Compound, Symmetry, Case, Method, E_surf [J/m²]
ThCoSi3, "I4mm, no. 107", "(112) surface plane, NSP calculation", r²SCAN, 1.43